tetragonal CaSnP2 (space group I-42d, no. 122) was studied in HSE06, where its computed band gap equals 1.95 eV.
Within r²SCAN+U, Mn3Nb2O10 (space group P42/mnm) is found to have a largest atomic moment of 3.37 μB, a magnetisation of 0.79 T, a size of the spin polarisation at Fermi level of 100 % and a lead of parallel spins over the best other order of 15.6 meV per magnetic atom.
KCrSb (space group P4/nmm) was studied in r²SCAN+rVV10, where its volume equals 29.5 Å³ per atom.
monoclinic Cu3HfO5 (space group C2, no. 5) was studied in r2SCAN, where its largest atomic moment equals 0.61 μB, its magnetisation equals 0.00 T and its lead of parallel spins over the best other order equals -34 meV per magnetic atom.
triclinic Mg2HgO3 (space group P-1, no. 2) was studied in r²SCAN+rVV10, where its density equals 6.66 g/cm³ and its cohesive energy equals 4.23 eV/atom.
Within r²SCAN+rVV10, trigonal BiPtTiO6 (space group P-3, no. 147) is found to have a density of 8.33 g/cm³, an energy above competing phases of 78 meV/atom and a cohesive energy of 5.13 eV/atom.
orthorhombic NbMoSn2 (space group Cmmm, no. 65) was studied in r2SCAN, where its formation energy equals -0.03 eV per atom.
Within r2SCAN, orthorhombic Ta3Fe3Co3ZnAl2 (space group Imm2, no. 44) is found to have a bulk modulus of 184 GPa.
orthorhombic Mg5Ni2O8 (space group Immm, no. 71) (start: r²SCAN) was studied in spin-polarised G₀W₀@r²SCAN (with r²SCAN+U's spin-orbit coupling added), where its band gap by G0W0 from r2SCAN with spin-orbit coupling equals 2.46 eV, its splitting of the conduction edge between the spins by G0W0 from r2SCAN with spin-orbit coupling equals 0.00 eV and its margin from the conduction edge up to the lowest empty d level by G0W0 from r2SCAN with spin-orbit coupling equals 0.00 eV.
hexagonal Li2CuFeRh4O9 (space group P-6m2, no. 187) was studied in r²SCAN+U (remark: the magnetic order is undecided), where its net magnetic moment equals 0.00 μB per atom.
Within r²SCAN+rVV10, orthorhombic CoGaSe3 (space group Pmn2_1, no. 31) (non-spin-polarized) is found to have a computed least direct gap of 0.74 eV.
Within r2SCAN, SrPtSe2 (space group P21/m) is found to have a volume of 26.8 Å³ per atom.